First-principles data

- Ru(0001) (clean surface), surface Ru atom (bonded to 9 Ru, and to C of the adsorbate; level with the adsorbate-free surface's top heavy atom; one of 3 alike) beside reacted AlMe2(OiPr) (split into C4H10AlO (on Ru) and CH3 (on Ru)), θ = 0.99 nm⁻²: r2SCAN+rVV10 (remark: other products may be lower) d_min(Ru–Ru) 2.59 angstrom, length of the longest ruthenium–ruthenium bond 2.73 angstrom, surface–adsorbate Ru–C bond length 2.30 angstrom